Simulation summary

formula; functional; remark; result
a-Hf₁₉.₆Ta₇.₃Al₆.₃O₆₆.₈; r²SCAN+rVV10; "a learned potential made the glass; this method failed its lab check; its conductivities tend to be low"; "Allen-Feldman thermal conductivity (100 K) 0.378 W/(m K); Allen-Feldman thermal conductivity (150 K) 0.532 W/(m K); Allen-Feldman thermal conductivity (200 K) 0.654 W/(m K); Allen-Feldman thermal conductivity (250 K) 0.746 W/(m K); Allen-Feldman thermal conductivity (400 K) 0.901 W/(m K); Allen-Feldman thermal conductivity (500 K) 0.950 W/(m K)"
a-GaSbTe (atomic ratio Ga:Sb:Te = 8:48:44); r²SCAN+rVV10; "a learned potential made the glass; this method failed its lab check; its conductivities tend to be low"; "Allen-Feldman thermal conductivity (100 K) 0.142 W/(m K); Allen-Feldman thermal conductivity (150 K) 0.148 W/(m K); Allen-Feldman thermal conductivity (200 K) 0.150 W/(m K); Allen-Feldman thermal conductivity (250 K) 0.151 W/(m K); Allen-Feldman thermal conductivity (400 K) 0.152 W/(m K); Allen-Feldman thermal conductivity (500 K) 0.152 W/(m K)"
amorphous zirconium zinc oxide (Zn/(Zr+Zn) = 0.37); r²SCAN+rVV10; "a learned potential made the glass; this method failed its lab check; its conductivities tend to be low"; Allen-Feldman thermal conductivity (600 K) 1.15 W/(m K)
a-GeSbS (atomic ratio Ge:Sb:S = 8:56:36); r²SCAN+rVV10; "a learned potential made the glass; this method failed its lab check; its conductivities tend to be low"; Allen-Feldman thermal conductivity (600 K) 0.166 W/(m K)
a-Hf₂₀.₂Sc₅.₈Zr₅.₁Si₃.₁O₆₅.₇; r²SCAN+rVV10; "a learned potential made the glass; this method failed its lab check; its conductivities tend to be low"; "Allen-Feldman thermal conductivity (100 K) 0.399 W/(m K); Allen-Feldman thermal conductivity (150 K) 0.560 W/(m K); Allen-Feldman thermal conductivity (200 K) 0.681 W/(m K); Allen-Feldman thermal conductivity (250 K) 0.768 W/(m K); Allen-Feldman thermal conductivity (400 K) 0.908 W/(m K); Allen-Feldman thermal conductivity (500 K) 0.951 W/(m K)"
amorphous As31Ge22Te47; r²SCAN+rVV10; "a learned potential made the glass; this method failed its lab check; its conductivities tend to be low"; Allen-Feldman thermal conductivity (600 K) 0.140 W/(m K)
a-Si₂₁.₈Al₁₄.₅O₆₀.₅N₃.₂; r²SCAN+rVV10; "a learned potential made the glass; this method failed its lab check; its conductivities tend to be low"; "Allen-Feldman thermal conductivity (100 K) 0.452 W/(m K); Allen-Feldman thermal conductivity (150 K) 0.655 W/(m K); Allen-Feldman thermal conductivity (200 K) 0.803 W/(m K); Allen-Feldman thermal conductivity (250 K) 0.911 W/(m K); Allen-Feldman thermal conductivity (400 K) 1.10 W/(m K); Allen-Feldman thermal conductivity (500 K) 1.17 W/(m K)"
amorphous Si56Mg44 oxide; r²SCAN+rVV10; "a learned potential made the glass; this method failed its lab check; its conductivities tend to be low"; "Allen-Feldman thermal conductivity (100 K) 0.507 W/(m K); Allen-Feldman thermal conductivity (150 K) 0.734 W/(m K); Allen-Feldman thermal conductivity (200 K) 0.889 W/(m K); Allen-Feldman thermal conductivity (250 K) 0.995 W/(m K); Allen-Feldman thermal conductivity (400 K) 1.17 W/(m K); Allen-Feldman thermal conductivity (500 K) 1.23 W/(m K)"